DFT results

transition-state theory on HSE06-D3(BJ)//r2SCAN+rVV10 predicts that the reaction SiH3Cl → SiH3* + Cl* on amorphous HfO2 with 6.7 OH per nm² (1.19 nm² cell, gas at 10 Pa) (remark: r2SCAN+rVV10 missed its lab check on sticking probabilities; a lower path may exist; an adduct forms first, over the path's highest saddle; one patch of a glass that a learned potential made; other bonds change too) has a log10 of the reverse rate constant in s⁻¹ at 250 °C of 4.1.
RPBE//r2SCAN+rVV10 gives the reaction C6H5* + H2O → C6H6 + OH* at a full inhibitor layer of C6H6 (bound by C6H6 → C6H5* + ½ H2; 2.7 per nm²) on clean (110) facet of W (1.48 nm² supercell) (remark: r2SCAN+rVV10 missed its lab check on layers' densities and losses) an energy of the transition state with respect to the separated reactants of 0.60 eV, a reaction energy with the products still adsorbed, referenced to the separated reactants of 0.06 eV, an overall reaction energy, separated reactants to separated products of -0.93 eV and an energy required to desorb the gaseous product of -0.98 eV.
RPBE//r2SCAN+rVV10 gives the reaction Ru(cymene)(chd) → C16H21Ru* + H* (by C-H scission; Ru(cymene)(chd) = (1,3-cyclohexadiene)(p-cymene)ruthenium) on TiN(111) with a full monolayer of O at the next-layer N lattice sites and 1/3 ML H bonded to O (0.93 nm² supercell) (remark: r2SCAN+rVV10 missed its lab check on barriers; crowded by its periodic images) a ΔE‡ (from the adsorbed state) of 3.36 eV and an energy of the transition state with respect to the separated reactants of 3.72 eV.
transition-state theory on optB88-vdW//r2SCAN+rVV10 gives bis(cyclopentadienyl)ruthenium adsorbed on (101) surface of α-cristobalite SiO2 with 4.9 Si–H bonds per nm² (1.63 nm² supercell) (remark: not checked against measurements) an Arrhenius activation energy Ea,des for desorption of the intact molecule, T = 250 °C of 0.49 eV, a base-10 logarithm of the rate constant for desorption of the intact molecule in s⁻¹ at 150 °C of 10.4, a base-10 logarithm of the rate constant for desorption of the intact molecule in s⁻¹ at 250 °C of 11.6, a base-10 logarithm of the rate constant for desorption of the intact molecule in s⁻¹ at 350 °C of 12.3 and a base-10 logarithm of the rate constant for desorption of the intact molecule in s⁻¹ at 450 °C of 12.8.